Crystal & Case & Functional & Remark & Mean phonon-defect scattering rate (2 THz) [ns⁻¹] & Mean phonon-defect scattering rate (3 THz) [ns⁻¹] & Mean phonon-defect scattering rate (4 THz) [ns⁻¹] & Mean phonon-defect scattering rate (6 THz) [ns⁻¹] & Mean phonon-defect scattering rate (8 THz) [ns⁻¹] & Mean phonon-defect scattering rate (12 THz) [ns⁻¹] \\
\hline
4H-silicon carbide & interstitial Mo atom, 4H stacking, 1 × 10²⁰ uncharged defects per cubic centimetre & r2SCAN + T-matrix and Boltzmann transport & this method missed its lab check & 1.1 & 7.0 & 30 & 260 & 220 & 190 \\